Simulation summary

gaseous Si(GeH3)F3 (name: trifluoro(germyl)silane) was studied in binary-encounter-Bethe (BEB) theory on G0W0 levels//ωB97X-D3(BJ) (remark: not checked against measurements), where its rate coefficient for ionization by electron impact (Maxwell–Boltzmann distribution, k_BT_e = 2 eV) equals 9e-17 m³/s, its rate coefficient for ionization by electron impact (Maxwell–Boltzmann distribution, k_BT_e = 3 eV) equals 1e-15 m³/s, its rate coefficient for ionization by electron impact (Maxwell–Boltzmann distribution, k_BT_e = 5 eV) equals 8.9e-15 m³/s and its rate coefficient for ionization by electron impact (Maxwell–Boltzmann distribution, k_BT_e = 10 eV) equals 5.6e-14 m³/s.
gaseous GaMe(nPr) (name: methyl(propyl)gallium) was studied in binary-encounter-Bethe (BEB) theory on G0W0 levels//ωB97X-D3(BJ) (remark: not checked against measurements), where its rate coefficient for ionization by electron impact (Maxwell–Boltzmann distribution, k_BT_e = 2 eV) equals 8.1e-16 m³/s, its rate coefficient for ionization by electron impact (Maxwell–Boltzmann distribution, k_BT_e = 3 eV) equals 4.7e-15 m³/s, its rate coefficient for ionization by electron impact (Maxwell–Boltzmann distribution, k_BT_e = 5 eV) equals 2.5e-14 m³/s and its rate coefficient for ionization by electron impact (Maxwell–Boltzmann distribution, k_BT_e = 10 eV) equals 1.2e-13 m³/s.
gaseous AlCp (name: (cyclopentadienyl)aluminium) was studied in binary-encounter-Bethe (BEB) theory on G0W0 levels//ωB97X-D3(BJ) (remark: not checked against measurements), where its rate coefficient for ionization by electron impact (Maxwell–Boltzmann distribution, k_BT_e = 2 eV) equals 1.1e-15 m³/s, its rate coefficient for ionization by electron impact (Maxwell–Boltzmann distribution, k_BT_e = 3 eV) equals 6.6e-15 m³/s, its rate coefficient for ionization by electron impact (Maxwell–Boltzmann distribution, k_BT_e = 5 eV) equals 3.2e-14 m³/s and its rate coefficient for ionization by electron impact (Maxwell–Boltzmann distribution, k_BT_e = 10 eV) equals 1.3e-13 m³/s.
gaseous SiMe2Ph (name: dimethyl(phenyl)silicon) was studied in binary-encounter-Bethe (BEB) theory on G0W0 levels//ωB97X-D3(BJ) (remark: not checked against measurements), where its rate coefficient for ionization by electron impact (Maxwell–Boltzmann distribution, k_BT_e = 2 eV) equals 1.2e-15 m³/s, its rate coefficient for ionization by electron impact (Maxwell–Boltzmann distribution, k_BT_e = 3 eV) equals 7.2e-15 m³/s, its rate coefficient for ionization by electron impact (Maxwell–Boltzmann distribution, k_BT_e = 5 eV) equals 4e-14 m³/s and its rate coefficient for ionization by electron impact (Maxwell–Boltzmann distribution, k_BT_e = 10 eV) equals 1.9e-13 m³/s.
gaseous SiCl3(dmp) (name: trichloro(3-dimethylaminopropyl)silane) was studied in binary-encounter-Bethe (BEB) theory on G0W0 levels//ωB97X-D3(BJ) (remark: not checked against measurements), where its rate coefficient for ionization by electron impact (Maxwell–Boltzmann distribution, k_BT_e = 2 eV) equals 6e-16 m³/s, its rate coefficient for ionization by electron impact (Maxwell–Boltzmann distribution, k_BT_e = 3 eV) equals 5.4e-15 m³/s, its rate coefficient for ionization by electron impact (Maxwell–Boltzmann distribution, k_BT_e = 5 eV) equals 3.8e-14 m³/s and its rate coefficient for ionization by electron impact (Maxwell–Boltzmann distribution, k_BT_e = 10 eV) equals 2.1e-13 m³/s.
gaseous TiCl3 (name: titanium trichloride) was studied in binary-encounter-Bethe (BEB) theory on G0W0 levels//ωB97X-D3(BJ) (remark: not checked against measurements), where its rate coefficient for ionization by electron impact (Maxwell–Boltzmann distribution, k_BT_e = 2 eV) equals 2.3e-16 m³/s, its rate coefficient for ionization by electron impact (Maxwell–Boltzmann distribution, k_BT_e = 3 eV) equals 2.3e-15 m³/s, its rate coefficient for ionization by electron impact (Maxwell–Boltzmann distribution, k_BT_e = 5 eV) equals 1.7e-14 m³/s and its rate coefficient for ionization by electron impact (Maxwell–Boltzmann distribution, k_BT_e = 10 eV) equals 9.5e-14 m³/s.
Within binary-encounter-Bethe (BEB) theory on G0W0 levels//ωB97X-D3(BJ), gaseous V(NEtMe)4 (name: tetrakis(ethylmethylamido)vanadium) (remark: not checked against measurements) is found to have a rate coefficient for ionization by electron impact (Maxwell–Boltzmann distribution, k_BT_e = 2 eV) of 2.2e-15 m³/s, a rate coefficient for ionization by electron impact (Maxwell–Boltzmann distribution, k_BT_e = 3 eV) of 1.4e-14 m³/s, a rate coefficient for ionization by electron impact (Maxwell–Boltzmann distribution, k_BT_e = 5 eV) of 7.8e-14 m³/s and a rate coefficient for ionization by electron impact (Maxwell–Boltzmann distribution, k_BT_e = 10 eV) of 3.8e-13 m³/s.
gaseous BBr3(SMe2) (name: tribromo(dimethyl sulfide)boron) was studied in binary-encounter-Bethe (BEB) theory on G0W0 levels//ωB97X-D3(BJ) (remark: not checked against measurements), where its rate coefficient for ionization by electron impact (Maxwell–Boltzmann distribution, k_BT_e = 2 eV) equals 9.4e-16 m³/s, its rate coefficient for ionization by electron impact (Maxwell–Boltzmann distribution, k_BT_e = 3 eV) equals 7.2e-15 m³/s, its rate coefficient for ionization by electron impact (Maxwell–Boltzmann distribution, k_BT_e = 5 eV) equals 4.3e-14 m³/s and its rate coefficient for ionization by electron impact (Maxwell–Boltzmann distribution, k_BT_e = 10 eV) equals 2e-13 m³/s.
gaseous SiClI3 (name: chlorotriiodosilane) was studied in binary-encounter-Bethe (BEB) theory on G0W0 levels//ωB97X-D3(BJ) (remark: not checked against measurements), where its rate coefficient for ionization by electron impact (Maxwell–Boltzmann distribution, k_BT_e = 2 eV) equals 9.8e-16 m³/s, its rate coefficient for ionization by electron impact (Maxwell–Boltzmann distribution, k_BT_e = 3 eV) equals 7.5e-15 m³/s, its rate coefficient for ionization by electron impact (Maxwell–Boltzmann distribution, k_BT_e = 5 eV) equals 4.4e-14 m³/s and its rate coefficient for ionization by electron impact (Maxwell–Boltzmann distribution, k_BT_e = 10 eV) equals 2e-13 m³/s.
Within binary-encounter-Bethe (BEB) theory on G0W0 levels//ωB97X-D3(BJ), gaseous AuCl2 (name: gold dichloride) (remark: not checked against measurements) is found to have a rate coefficient for ionization by electron impact (Maxwell–Boltzmann distribution, k_BT_e = 2 eV) of 2.4e-16 m³/s, a rate coefficient for ionization by electron impact (Maxwell–Boltzmann distribution, k_BT_e = 3 eV) of 2.3e-15 m³/s, a rate coefficient for ionization by electron impact (Maxwell–Boltzmann distribution, k_BT_e = 5 eV) of 1.6e-14 m³/s and a rate coefficient for ionization by electron impact (Maxwell–Boltzmann distribution, k_BT_e = 10 eV) of 8.8e-14 m³/s.